1. low-density a-InGaZnO4 model with ρ = 4.75 g·cm⁻³, O atom (bonded to 2 In and 1 Zn; 3.75 Å from the defect) at an O vacancy (charge +2; the missing O was bonded to 2 In and 1 Ga; nearest metals In at 2.2 Å, Ga at 2.3 Å, Zn at 2.8 Å and In at 3.3 Å): DFT (r2SCAN) (remark: such values missed their lab check; a learned potential made the glass; includes a lasting rearrangement of the glass) nuclear quadrupole coupling constant C_Q of ¹⁷O 3.84 MHz, η_Q 0.70